Calculated properties

formula & case & theory & remark & result \\
\hline
As vacancy near the As-terminated In$_{0.5}$Ga$_{0.5}$As(001)/Al$_{2}$O$_{3}$ interface & 1.1 Å into the In0.5Ga0.5As from interface 1, the upper As-terminated (001) face of In0.5Ga0.5As against Al2O3, at a site bonded to 1 Al + 1 Ga + 1 In & HSE06 hybrid DFT & one site in one model & net spin moment (charge state +1) 0.00 μB; shortest distance across the vacancy, Ga-In (charge state +1) 2.96 Å \\
S replacing one Si atom near the interface of the Si$_{3}$N$_{4}$/Si(001) stack after H addition & 3.3 Å into the Si from interface 1 & HSE06 hybrid DFT & one site in one model & net spin moment (charge state 0) 1 μB; largest Hirshfeld spin of one atom, on Si (charge state 0) 0.49 μB \\